DFT results

We ran HSE06 on orthorhombic K<sub>3</sub>VTe<sub>2</sub>Se<sub>2</sub> (Fmm2) and found that its theoretical band-gap energy is 1.51 eV.
We ran r²SCAN on tetragonal LaIr<sub>2</sub>P<sub>2</sub> (P4/nmm) and found that its theoretical band-gap energy is 0.00 eV.
We ran r²SCAN on tetragonal LaPtGa<sub>2</sub>Al<sub>4</sub> (P4/mmm) and found that its theoretical band-gap energy is 0.00 eV.
We ran HSE06 on monoclinic K<sub>2</sub>TlUCl<sub>6</sub> (C2/m) and found that its theoretical band-gap energy is 2.93 eV.
When orthorhombic FeTa<sub>4</sub>Te<sub>4</sub> (Pbam) is calculated with HSE06, the theoretical band-gap energy is 0.00 eV.
When Rb2Li2HfS4 (C2/m) is calculated with HSE06, the theoretical band-gap energy is 2.46 eV.
We ran HSE06 on monoclinic TlRhF<sub>4</sub> (C2/c) and found that its theoretical band-gap energy is 2.62 eV.
We ran r²SCAN on Ag3Zn4Ga2 (P3m1) and found that its theoretical band-gap energy is 0.00 eV.
When trigonal KLiSbBr<sub>6</sub> (P312) is calculated with HSE06, the theoretical band-gap energy is 0.66 eV.
When monoclinic Ag<sub>5</sub>Cl<sub>5</sub>F<sub>2</sub> (C2/m) is calculated with HSE06, the theoretical band-gap energy is 0.00 eV.
We ran HSE06 on Li2Cu2O(SO4)2 (P42) and found that its theoretical band-gap energy is 3.59 eV.
We ran r²SCAN on monoclinic Ag<sub>2</sub>Sb (C2/m) and found that its theoretical band-gap energy is 0.00 eV.
We ran GW (G₀W₀@r²SCAN) on tetragonal Li<sub>2</sub>TaNbO<sub>6</sub> (P4mm) and found that its theoretical band-gap energy is 4.09 eV.
We ran HSE06 on tetragonal ScTaNbO<sub>6</sub> (P4<sub>2</sub>nm) and found that its theoretical band-gap energy is 1.59 eV.
We ran r²SCAN on triclinic Na<sub>2</sub>YCuF<sub>8</sub> (P-1) and found that its theoretical band-gap energy is 1.81 eV.
We ran HSE06 on RbMnPuO6 (P312) and found that its theoretical band-gap energy is 2.63 eV.